rev-vdW-DF2 run on 4H-SiC(0001):OH, with a 1:1 ratio of OH to top-layer Si atoms, ordered monolayer of the aminosilane C15H35NOSi (O-H* + R-SiMe2(NMe2) → O-SiMe2R* + HNMe2, R = 11-hydroxyundecyl) (remark: not checked against measurements; on the hexagonally stacked one of this polytype's two terraces; a small difference, which magnifies errors) finished: ΔE per added molecule (2.44 → 3.05 molecules/nm², ΔE < 0 favorable) = -1.0 eV
BEEF-vdW on rev-vdW-DF2 geometries run on bare (110)-oriented RuAl surface, ordered monolayer of the thiol C4H10S (R-SH → RS* + ½ H2, R = butyl) (remark: not checked against measurements; r2SCAN+rVV10's magnetism here may be an artefact; a small difference, which magnifies errors) finished: ΔE per added molecule (3.19 → 3.99 molecules/nm², ΔE < 0 favorable) = -2.4 eV, ΔE per added molecule (3.99 → 5.32 molecules/nm², ΔE < 0 favorable) = -1.1 eV
rev-vdW-DF2 run on bare Ga2O3(010) in its β phase, ordered monolayer of the amine C6H7N (R-NH2 → RNH2*, R = phenyl) (remark: not checked against measurements; the uncoated surface has a lower, rebuilt form; a small difference, which magnifies errors) finished: ΔE per added molecule (1.46 → 2.91 molecules/nm², ΔE < 0 favorable) = -1.6 eV, ΔE per added molecule (2.91 → 4.37 molecules/nm², ΔE < 0 favorable) = -1.5 eV
optB88-vdW on rev-vdW-DF2 geometries run on bare (001)-oriented monoclinic HfO2 surface, ordered monolayer of the carboxylic acid C13H10O2 (R-COOH → RCOO* + H*, R = biphenyl-4-yl, H* on a surface anion) (remark: not checked against measurements; the surface may rebuild to a lower form; a small difference, which magnifies errors; at one density or more, includes a rearrangement of the surface) finished: ΔE per added molecule (2.53 → 3.79 molecules/nm², ΔE < 0 favorable) = -3.2 eV
BEEF-vdW on rev-vdW-DF2 geometries run on bare rutile TiO2(110), ordered monolayer of the carboxylic acid C12H24O3 (R-COOH → RCOO* + H*, R = 11-hydroxyundecyl, H* on a surface anion) (remark: not checked against measurements; sensitive to the slab's thickness; a small difference, which magnifies errors; at one density or more, not every molecule is bonded to the surface; at one density or more, protons moved, so the layer isn't quite the equation's product) finished: ΔE per added molecule (3.49 → 5.23 molecules/nm², ΔE < 0 favorable) = -1.2 eV
r²SCAN+rVV10 on rev-vdW-DF2 geometries run on bare Co(0001) surface, ordered monolayer of the thiol C12H26S (R-SH → RS* + ½ H2, R = dodecyl) (remark: not checked against measurements; a small difference, which magnifies errors) finished: ΔE per added molecule (3.81 → 4.76 molecules/nm², ΔE < 0 favorable) = -2.4 eV, ΔE per added molecule (4.76 → 5.44 molecules/nm², ΔE < 0 favorable) = -3.2 eV
BEEF-vdW on rev-vdW-DF2 geometries run on bare Nb(110) surface, ordered monolayer of the phosphonic acid C8H19O3P (R-PO(OH)2 → RPO3H* + ½ H2, R = octyl) (remark: not checked against measurements; a small difference, which magnifies errors) finished: ΔE per added molecule (3.72 → 4.34 molecules/nm², ΔE < 0 favorable) = -2.8 eV, ΔE per added molecule (4.34 → 5.21 molecules/nm², ΔE < 0 favorable) = -1.6 eV
BEEF-vdW on rev-vdW-DF2 geometries run on bare (100)-oriented ZrN surface, ordered monolayer of the amine C6H7N (R-NH2 → RNH2*, R = phenyl) (remark: not checked against measurements; a small difference, which magnifies errors) finished: ΔE per added molecule (3.18 → 3.82 molecules/nm², ΔE < 0 favorable) = -0.3 eV, ΔE per added molecule (3.82 → 4.77 molecules/nm², ΔE < 0 favorable) = -0.2 eV